formula; symmetry; system; method; magnetic moment [μB/atom]
Fe4Co2PdNi; P4mm; +2% uniaxial strain along [110]; vdW-DF; 1.93
KFeSe2; C2/c; (001) biaxial strain, ε = +0.75%; AM05; 0.00
Fe5Pt4Ni; P4/mmm; -; HSEsol; 1.91
neptunium monophosphide (NpP); P-6m2; -; HSE06; 2.00